Calculated properties

Crystal; Symmetry; Case; Method; Remark; ¹¹⁵In isotropic hyperfine constant [MHz]; Anisotropic ¹¹⁵In hyperfine interaction constant b (A∥ = a + 2b) [MHz]
bixbyite In2O3; Ia-3; Mg on In's site next to interstitial F, charge -1, spin 1/2, on the In site with 6 O at a mean 2.18 Å, about C1 symmetry, nucleus: In with 5 O at 2.12 to 2.20 Å and 1 F at 2.13 Å, 3.11 Å from the atom with the most spin; r2SCAN on HSE06 geometries; "a lower, rearranged state exists; the isotropic part lacks core polarization"; -13.5; -0.31